crystal & symmetry & system & theory & remark & result \\
\hline
Si & Fd$\bar{3}$m, cubic & interstitial Zr in the core of the full 60° dislocation, Burgers vector 1/2⟨110⟩, line along ⟨110⟩, glide plane (111), core structure: glide set, with a 5/7 ring and its core atoms paired along the line, one defect per 15.4 Å of line & r²SCAN & not checked against measurements & Fermi level above the bulk VBM at which the defect in the bulk changes between charge states +1 and 0 0.64 eV; Fermi level above the bulk VBM at which the defect in the bulk changes between charge states 0 and -1 0.70 eV \\
interstitial H in amorphous SnO2 & - & charge -1, as a hydroxyl whose O is bonded to Sn at 2.12 Å, Sn at 2.19 Å, with the next O 2.16 Å from H & r²SCAN & a learned potential made the glass; this method's wavenumbers just missed their lab check & O-H stretching frequency in the harmonic approximation 3621 cm^-1; interatomic distance of the O–H bond 0.973 Å; Bader charge of H 0.61 e \\
Sr-doped zinc-blende Zn$_{0.67}$Mg$_{0.33}$O (4.17% of cations replaced) & - & stress-free, one quasi-random Zn30Mg16Sr2O48 cell & HSE06 on r2SCAN+rVV10 geometries & this method missed its lab check & calculated electronic band gap (counting any defect levels) 3.27 eV \\
monoclinic HfO2 & P21/c & Sn on Hf's site next to W on Hf's site, in its lowest form at each charge & DD-r2SCAN & not checked against measurements & relaxation volume in charge state 0 -2.5 Å³ \\
intermediate formed when ScBr$_{3}$ undergoes gas-phase ligand exchange with In(CH$_{3}$)$_{3}$ to yield Sc(CH$_{3}$)Br$_{2}$ and In(CH$_{3}$)$_{2}$Br & - & singlet, with both the old and the new bonds & r2SCAN-D4//ωB97X-D3(BJ) & not checked against measurements & relative enthalpy at 298 K (vs. separated reactants) -136.5 kJ mol⁻¹ \\
amorphous ternary oxide containing gallium and zinc in a mole ratio of 1 to 2 & - & Zn atom (bonded to 4 O at 1.92 to 1.98 Å) (the higher in coupling of 2 such), defect-free, quenched sample 6 & HSE06 on r2SCAN geometries & such values missed their lab check; a learned potential made the glass & C_Q(⁶⁷Zn) 18.3 MHz \\
corundum (Al$_{2}$O$_{3}$) & - & pair made of a Mg-on-Al substitution and a F-on-O substitution, charge +1, spin 1/2, about C1 symmetry, nucleus: O with 4 Al at 1.86 to 2.01 Å, 2.62 Å from the atom with the most spin & r2SCAN on HSE06 geometries & HSE06, which gave the structure, may spread the hole too far & ¹⁷O nuclear quadrupole coupling e²Qq/h 2.10 MHz; net spin within the atom's Voronoi cell 0.038 electrons \\
HfZrO$_{4}$ & Pc, monoclinic & pair made of a Ti-on-Hf substitution and a Sc-on-Hf substitution, polar orthorhombic phase, Hf and Zr in alternate (001) planes, charge 0, spin 1/2, about C1 symmetry, nucleus: Hf with 7 O at 2.02 to 2.41 Å, 4.68 Å from the atom with the most spin & HSE & hardly checked against measurements for such a metal; a lower, rearranged state exists; the isotropic part lacks core polarization & principal component of A(¹⁷⁷Hf) with the smallest absolute value -0.39 MHz; intermediate-magnitude principal value of the ¹⁷⁷Hf hyperfine tensor -0.44 MHz; ¹⁷⁷Hf A-tensor eigenvalue of largest magnitude 2.28 MHz \\
perovskite PbTiO3 with 6 Zr for Ti in 8 formula units & - & one quasi-random cell, stress-free, space group Cc, pseudocubic axes a ≤ b ≤ c & r2SCAN+rVV10 & not checked against measurements; includes local shifts around the defects & mean Ti polar displacement ⟨u$_{a}$⟩ 0.135 Å; average polar displacement of Ti along b 0.135 Å; polar displacement parallel to c averaged over titanium sites 0.249 Å \\
zinc-blende ZnSe & F$\bar{4}$3m, cubic & pair made of a N-on-Se substitution and a Li-on-Zn substitution, in its lowest form at each charge & HSE & the pair may not be bound; not checked against measurements & double acceptor level (-1/-2) above E$_{v}$ 1.04 eV; pressure derivative of the (-1/-2) level position above the valence-band maximum -41 meV/GPa; d[E$_{C}$ − ε(-1/-2)]/dP 113 meV/GPa \\
bare (110)-oriented tungsten surface & - & B atom (bonded to 3 F, and to 3 W of the surface) of intact adsorbed BF3, coverage 0.88 per nm² & RPBE ΔSCF on r2SCAN+rVV10 geometries & its lab check passed, but had no case like this & B 1s BE (vs. E$_{F}$, one-point calibration to experiment) 193.01 eV \\
amorphous mixed oxide of indium, gallium and zinc in the atomic proportions 3:1:1 & - & O atom (bonded to 3 In; 3.17 Å from the defect) at interstitial H (charge -1; as a hydroxyl; nearest metals Zn at 2.5 Å, Ga at 2.7 Å, In at 2.7 Å, Zn at 2.7 Å and In at 2.9 Å) & r²SCAN & such values missed their lab check; a learned potential made the glass; it may ionize in a larger cell; metals trap two of the electrons, and in HSE06 such forms are almost never as stable as charge +1 & ¹⁷O NMR quadrupolar coupling parameter C_Q 5.64 MHz; EFG asymmetry parameter η 0.82 \\